DFT results

Crystal; Space group; Case; Functional; Remark; Result
Sc3Hf3Pd2Al4; F-43m; -; DFT-r2SCAN; -; bulk modulus K 113 GPa
Sn2Ge9Si4; C222_1, no. 20; -; DFT-HSE06; -; "calculated minimum vertical gap between the valence and conduction bands 1.15 eV; calculated band gap in the presence of spin-orbit coupling 1.11 eV"
Mg8MoSn7Sb16 (102); P-4, no. 81; -; r2SCAN+rVV10; may be polar; γ_surf 0.6 J/m2
GdMgAlO4; Pnma, no. 62; -; DFT-r2SCAN; the magnetic order is undecided; "maximum local magnetic moment 6.83 Bohr magnetons; FM stabilisation energy against the most favourable competing order -0.2 meV per magnetic atom"
Cs2K2ZnIn2As4; Pccm, no. 49; -; a learned potential, on slabs that it relaxed and DFT didn't; -; "⟨γ⟩_Wulff (MLIP-relaxed slabs, not DFT-relaxed) 0.19 J/m2; area fraction of the dominant facet family in the Wulff shape (MLIP-relaxed slabs, no DFT relaxation) 47 %; flatness of the equilibrium crystal shape from slabs relaxed with a machine-learning potential rather than DFT 1.11; Wulff shape elongation (MLIP-relaxed slabs, no DFT relaxation) 3.04; Wulff shape sphericity (MLIP-relaxed slabs, no DFT relaxation) 0.72"
K2BiS2; P-1, no. 2; -; r2SCAN+rVV10; -; heat of formation -1.0 eV per atom
Hg2Ir2O7; Fd-3m; neutral O vacancy, O-rich; DFT-r2SCAN; -; defect formation energy 0.9 eV
Zn2Be3Ge2Si3N10; Pmc2_1, no. 26; carriers: electrons; DFT-HSE06; -; "smallest HSE06-calculated vertical energy difference between the electron band and the next band near the CB edge 0.18 eV; minimum vertical separation between the two lowest conduction bands near the CBM (HSE06, up to 5 eV) 0.18 eV"
Mg3Cu2; P4/mbm, no. 127; -; DFT-r2SCAN; -; magnetic moment 0.0 μ_B/atom
PdAuRe2N4; P-3m1, no. 164; -; DFT-r2SCAN; -; mean atomic volume 11 Å3/atom
Mo7Si16PO48; P1, no. 1; -; r2SCAN+U; the magnetic order is undecided; "maximum local magnetic moment 1.61 Bohr magnetons; magnetic polarization J 0.01 T; FM stabilisation energy against the most favourable competing order -9 meV per magnetic atom"
SrPbHfGeO6; F-43m, no. 216; -; DFT-r2SCAN; -; "ρ 8.57 g/cm^3; decomposition energy (negative if stable) 46 meV atom⁻¹; crystal binding energy relative to isolated atoms 5.81 eV per atom"
Zr3Sn7O20; P2/m, no. 10; -; DFT-HSE06; -; mean atomic volume 12 Å3/atom
LiZn2AlTe4; I-42m, no. 121; -; G0W0 with spin-orbit coupling; -; calculated bandgap 2.8 eV
ilmenite-type TiSnO3; -; -; DFT-r2SCAN; -; "dominant facet family's share of the equilibrium crystal shape (ECS) area 90 %; elongation of the equilibrium crystal shape 1"
Ba4TiN4; P-1; (101) surface; DFT-r2SCAN; -; electron work function 1.7 eV
gamma-InSe; -; H at an interstitial site (H_i); the study of a defect in HSE06 (with r2SCAN+rVV10's lattice and size correction); -; "donor level below the CBM (HSE06) 0.35 eV; HSE06 acceptor ionisation energy of the defect, measured from the top of the valence band 0.80 eV; HSE06 depth of the defect's deepest level from the nearer band edge 0.35 eV; HSE06 formation energy of H_i⁺ at the VBM (H2 gas reference) 1.16 eV"
K5SbTe; P63/mmc; (0001) surface; r2SCAN+rVV10; -; "ionization potential (semilocal DFT) 2.33 eV; E_vac − E_CBM (semilocal DFT) 1.40 eV"
Ir2N; P6_3/mmc, no. 194; -; r2SCAN+rVV10; -; mean atomic volume 12 Å3/atom
Mg4ZrN4; P2/c, no. 13; -; DFT-HSE06; -; calculated minimum vertical gap between the valence and conduction bands 2.70 eV
HgBe7Te8; P-42m, no. 111; -; DFT-r2SCAN; -; "ρ 5.54 g/cm^3; crystal binding energy relative to isolated atoms 3.23 eV per atom"
TiAs; P6_3/mmc, no. 194; -; DFT-r2SCAN; -; heat of formation -1.0 eV per atom
Er2Pt9Ga3; C2/c, no. 15; -; DFT-r2SCAN; -; bulk modulus K 187 GPa
Cs2SiTe3; P4_2/m, no. 84; -; r2SCAN+rVV10; -; "ρ 4.02 g/cm^3; decomposition energy (negative if stable) 35 meV atom⁻¹; crystal binding energy relative to isolated atoms 3.12 eV per atom"